Simulation summary

A substitutional Rh impurity at the Mg site in B4 magnesium selenide (1 in every 24 substituted) was studied in DFT-r2SCAN, where its net spin magnetization integrated over the cell equals 3 Bohr magnetons and its maximum spin magnetic moment on a single atom equals 1.857 Bohr magnetons.

A neutral Sr-on-Ir antisite defect in double perovskite Sr2CeIrO6 (40-atom simulation cell) was studied in DFT-HSE06, where its density of electronic states g(E) within roughly 0.4 eV on either side of the Fermi level equals 0.051 states/eV per atom, its spin polarisation near the Fermi level equals -96.47 % and its net spin magnetization integrated over the cell equals 5 Bohr magnetons.

Within WC, the Cd2SnS2Se(11-20) surface (space group P3m1, No. 156) (d_slab = 4.0 Å) (remark: doubtful: it includes the strain energy of another functional's geometry) is found to have a surface energy per unit area of 0.28 J m-2.

the BaPd2Au(11-20) surface (space group R-3m, No. 166) (d_slab = 6.9 Å) was studied in DFT-PBEsol, where its surface energy per unit area equals 1.03 J m-2.